Calculated properties

InGaZnO₄ (amorphous), O atom (bonded to 1 In, 1 Ga and 1 Zn; 3.53 Å from the defect) at an O vacancy holding one H (charge -1; as H on metal; the missing O was bonded to 1 In, 2 Ga and 1 Zn; nearest metals Ga at 1.5 Å, Zn at 1.7 Å, In at 2.4 Å, Ga at 2.5 Å and Ga at 2.9 Å)
functional: LAK on r2SCAN geometries
remark: such values missed their lab check; a learned potential made the glass; it may ionize in a larger cell; metals trap two of the electrons, and in HSE06 such forms are almost never as stable as charge +1
quadrupole coupling C_Q of ¹⁷O: 5.23 MHz

amorphous phase of In-Ga-Zn-O with 1:4:1 cation stoichiometry, O atom (bonded to 3 Ga at 1.81 to 1.93 Å), pristine, quenched model 8
functional: r2SCAN with semicore states
remark: such values missed their lab check; a learned potential made the glass
quadrupole coupling C_Q of ¹⁷O: 4.84 MHz

amorphous indium gallium oxide with an atomic In:Ga ratio of 1:2, O atom (bonded to 2 In and 1 Ga; 2.89 Å from the defect) at interstitial H (charge -1; as H on metal; nearest metals Ga at 1.7 Å, In at 1.9 Å, Ga at 3.1 Å, Ga at 3.2 Å and In at 3.2 Å)
functional: HSE06 on r2SCAN geometries
remark: such values missed their lab check; a learned potential made the glass; usually not the lowest form at this charge; includes a lasting rearrangement of the glass
quadrupole coupling C_Q of ¹⁷O: 3.99 MHz

amorphous indium gallium oxide with an atomic In:Ga ratio of 1:1, O atom (bonded to 2 In and 2 Ga at 2.01 to 2.11 Å), pristine, quenched model 6
functional: LAK on r2SCAN geometries
remark: such values missed their lab check; a learned potential made the glass
quadrupole coupling C_Q of ¹⁷O: 2.05 MHz

amorphous indium zinc oxide with an atomic In:Zn ratio of 1:2, O atom (bonded to 2 In and 2 Zn; 2.94 Å from the defect) at an O vacancy (charge +2; the missing O was bonded to 2 In and 2 Zn; nearest metals Zn at 2.2 Å, In at 2.5 Å, Zn at 2.6 Å, In at 2.6 Å and Zn at 3.3 Å)
functional: HSE06 on r2SCAN geometries
remark: such values missed their lab check; a learned potential made the glass
quadrupole coupling C_Q of ¹⁷O: 2.58 MHz

amorphous In-Ga-Zn oxide (In:Ga:Zn = 3:1:2), O atom (bonded to 1 In, 1 Ga and 1 Zn; 2.69 Å from the defect) at an O vacancy holding one H (charge -1; as H on metal; the missing O was bonded to 3 In and 1 Ga; nearest metals In at 2.0 Å, Ga at 2.1 Å, In at 2.2 Å, In at 2.2 Å and Zn at 3.3 Å)
functional: HSE06 on r2SCAN geometries
remark: such values missed their lab check; a learned potential made the glass; it may ionize in a larger cell; metals trap two of the electrons, and in HSE06 such forms are almost never as stable as charge +1
quadrupole coupling C_Q of ¹⁷O: 4.20 MHz

amorphous phase of In-Ga-Zn-O with 2:3:1 cation stoichiometry, O atom (bonded to 1 In and 2 Ga; 3.74 Å from the defect) at interstitial H (charge -1; as H on metal; nearest metals In at 2.0 Å, In at 2.0 Å, Ga at 2.6 Å, Zn at 3.2 Å and In at 3.3 Å)
functional: HSE06 on r2SCAN geometries
remark: such values missed their lab check; a learned potential made the glass; usually not the lowest form at this charge
quadrupole coupling C_Q of ¹⁷O: 6.48 MHz

amorphous indium gallium oxide with an atomic In:Ga ratio of 3:1, O atom (bonded to 2 In and 2 Ga; 2.70 Å from the defect) at interstitial H (charge -1; as H on metal; nearest metals Ga at 1.6 Å, Ga at 2.9 Å, In at 2.9 Å, In at 3.0 Å and Ga at 3.2 Å)
functional: HSE06 on r2SCAN geometries
remark: such values missed their lab check; a learned potential made the glass; usually not the lowest form at this charge
quadrupole coupling C_Q of ¹⁷O: -3.01 MHz

amorphous phase of In-Ga-Zn-O with 2:1:3 cation stoichiometry, O atom (bonded to 4 Zn; 3.48 Å from the defect) at interstitial H (charge +1; as a hydroxyl; nearest metals Zn at 2.4 Å, Zn at 2.5 Å, Zn at 2.6 Å, Ga at 2.9 Å and Zn at 3.2 Å)
functional: LAK on r2SCAN geometries
remark: such values missed their lab check; a learned potential made the glass; includes a lasting rearrangement of the glass
quadrupole coupling C_Q of ¹⁷O: 2.46 MHz

amorphous indium zinc oxide with an atomic In:Zn ratio of 1:3, O atom (bonded to 3 Zn; to 4 Zn without the defect; 3.81 Å from the defect) at an O vacancy holding one H (charge +1; as H on metal; the missing O was bonded to 1 In and 3 Zn; nearest metals Zn at 2.0 Å, Zn at 2.1 Å, In at 2.4 Å, Zn at 2.8 Å and Zn at 3.4 Å)
functional: HSE06 on r2SCAN geometries
remark: such values missed their lab check; a learned potential made the glass
quadrupole coupling C_Q of ¹⁷O: 3.37 MHz

amorphous In-Ga-Zn oxide (In:Ga:Zn = 10:1:1), O atom (bonded to 3 In; 3.56 Å from the defect) at an O vacancy (charge 0; the missing O was bonded to 2 In and 1 Ga; nearest metals Ga at 1.5 Å, In at 1.6 Å, In at 2.3 Å, In at 3.2 Å and In at 3.5 Å)
functional: r2SCAN meta-GGA
remark: such values missed their lab check; a learned potential made the glass
quadrupole coupling C_Q of ¹⁷O: 4.73 MHz
field-gradient asymmetry η: 0.68

amorphous gallium zinc oxide with an atomic Ga:Zn ratio of 1:5, O atom (bonded to 1 Ga and 3 Zn; 3.14 Å from the defect) at an O vacancy holding one H (charge -1; as H on metal; the missing O was bonded to 4 Zn; nearest metals Zn at 1.9 Å, Zn at 2.0 Å, Zn at 2.1 Å, Zn at 2.2 Å and Zn at 3.4 Å)
functional: r2SCAN meta-GGA
remark: such values missed their lab check; a learned potential made the glass; it may ionize in a larger cell; metals trap two of the electrons, and in HSE06 such forms are almost never as stable as charge +1
quadrupole coupling C_Q of ¹⁷O: 2.36 MHz
field-gradient asymmetry η: 0.55